We ran GGA-PBE on Zr5S9Se in P3m1, No. 156 (remark: doubtful: the gap is so narrow that the bands may be inverted) and found that its hole eff. mass (directional harmonic avg.) is 0.300 m_e.

We ran r²SCAN on B4PN3 in P-43m and found that its hole eff. mass (directional harmonic avg.) is 0.413 m_e.

When ScInN2 in C2/m, No. 12 is calculated with GGA-PBE, the hole eff. mass (directional harmonic avg.) is 0.537 m_e.

We ran GGA-PBEsol on LaYAl2O6 in P4/mmm, No. 123 (remark: doubtful) and found that its hole eff. mass (directional harmonic avg.) is 0.838 m_e.

We ran r2SCAN+SOC on Sr3Zr2TiO9 in Cmmm and found that its hole eff. mass (directional harmonic avg.) is 1.432 m_e.

When SnSSe in P3m1 (+1.6% biaxial strain in the (0001) plane) is calculated with PBEsol+D3, the hole eff. mass (directional harmonic avg.) is 0.782 m_e.

When SnPbSeTe in Pmn21, No. 31 (under 1.5 GPa pressure) is calculated with GGA-PBE, the hole eff. mass (directional harmonic avg.) is 0.219 m_e.

We ran GGA-PBE on ScBi2AlO6 in R3, No. 146 ((0001) in-plane biaxial strain of +1%) (remark: doubtful) and found that its hole eff. mass (directional harmonic avg.) is 2.055 m_e.